When MeSO3H adsorbed on bare TiN(100) (molecular adsorption, coverage 0.86 nm⁻²) is calculated with r2SCAN+rVV10 (remark: at best metastable, as a reacted form is lower in r2SCAN+rVV10), the shortest bond from adsorbate O to surface Ti is 2.34 Å, the largest change in S-O bond length on adsorption is 0.018 Å and the largest change in S-C bond length on adsorption is -0.012 Å.